compound & space group & case & theory & remark & bond distance r_Ta–N (bond with the largest elongation, ε$_{tensile}$ = 27.5%) [Å] & bond distance r_Ta–N (bond with the largest elongation, ε$_{tensile}$ = 30%) [Å] & bond distance r_Ta–N (bond with the largest elongation, ε$_{tensile}$ = 32.5%) [Å] & bond distance r_Ta–N (bond with the largest elongation, ε$_{tensile}$ = 35%) [Å] & bond distance r_Ta–N (bond with the largest elongation, ε$_{tensile}$ = 37.5%) [Å] & bond distance r_Ta–N (bond with the largest elongation, ε$_{tensile}$ = 40%) [Å] \\
\hline
TaN & Fm-3m & in tension along [111], other stresses relaxed & DFT-r2SCAN & in r2SCAN the structure is unstable, or nearly so, even before it's strained & 2.317 & 2.337 & 2.356 & 2.377 & 2.399 & 2.422 \\